DFT results

- the gas-phase reaction In(NMe2)3 + H2O → In(NMe2)2(OH) + HNMe2: CCSD(T)//PBE0-D3(BJ) (remark: not checked against measurements; the saddle lies below the separated products; the reactants first form a complex; the barrier from the reactants' complex may be much higher) enthalpy of activation at 298 K (one step, relative to separated reactants) -43.2 kJ mol⁻¹
- (101) surface of α-cristobalite SiO₂ with a single-silanol density of 4.9 nm⁻², O atom (in C2H7HfO3; bonded to H and Hf; accepting an H bond from O) of the adsorbed product of the step O-Hf(OMe)3* + H2O → O-Hf(OH)(OMe)2* + MeOH (earlier: Hf(OMe)4 monomer binds at O-H and loses OMe as MeOH), coverage 0.61 × 10¹⁴ cm⁻²: PBEsol ΔSCF on r2SCAN+rVV10 geometries (remark: its lab check passed, but had no case like this; the product may have lower forms) O 1s core-level binding energy (CLBE, from the surface's pre-adsorption vacuum level, aligned to one measured peak) 537.72 eV, O 1s CLS relative to the substrate component -0.22 eV
- bare m-HfO₂(001) surface, ordered monolayer of the sulfonic acid C4H10O3S (R-SO3H → RSO3* + H*, R = butyl, H* on a surface anion), 2.53 molecules/nm², 2 per cell: rev-vdW-DF2 (remark: this kind of calculation missed its lab check; such tilts were far too large; includes a rearrangement of the surface) average angle between the molecular tails and the surface normal 51.5 degrees
- gas-phase dissociation Sn(iPr)(NMe2)3⁺ → Sn(iPr)(NMe2)2 + NMe2⁺: ωB97M-V//ωB97X-D3(BJ) (remark: not checked against measurements; a ground state's spin is unsure; the ion is taken intact, though it has a lower isomer) ΔE of dissociation at 0 K 4.41 eV
- the gas-phase dissociative electron attachment e⁻ + AlCl2(OEt) → AlCl(OEt)⁻ + Cl: CCSD(T)//ωB97X-D3(BJ) (remark: not checked against measurements) thermochemical reaction threshold ΔE(0 K) 3.05 eV
- the 180° domain wall on (11-20) in R3c LiTaO3, the Y wall, at -2% biaxial strain across the polar axis: r2SCAN+rVV10 average bond length of Li in the domain interior 2.100 Å, average bond length of Ta in the domain interior 1.984 Å, avg. Li bond length, DW region 2.112 Å, avg. Ta bond length, DW region 1.978 Å, mean Li bond length at the transition state for domain-wall motion 2.078 Å, mean Ta bond length at the transition state for domain-wall motion 1.977 Å
- wurtzite AlN [P6₃mc], carbon interstitial defect, total magnetic moment 2 μB for q = 0 and 1 μB for q = -1, metastable configuration at q = 0: DFT (r2SCAN) (remark: the spin is unsure; such barriers missed their lab check, and real ones can be far lower) E_b,n (classical, CC diagram, q = 0 before capture) 0.11 eV, Marcus barrier for electron capture in charge state 0 0.13 eV, classical barrier for hole capture at charge state -1 (configuration-coordinate diagram) 1.95 eV, Marcus hole-capture barrier, q = -1 0.92 eV
- 4H-SiC, chromium incorporated on the silicon sublattice, 4H polytype, charge -1, spin 3/2, on the quasi-cubic site of Si, about Cs symmetry, nucleus: C with 3 Si at 1.82 to 1.85 Å and 1 Cr at 2.03 Å, 2.03 Å from the atom with the most spin: r2SCAN on HSE06 geometries (remark: in a test radical the isotropic part was over 25% off the all-electron value) isotropic HFCC for ¹³C -8.70 MHz, dipolar ¹³C hyperfine coupling constant T (A∥ = a_iso + 2T) 1.61 MHz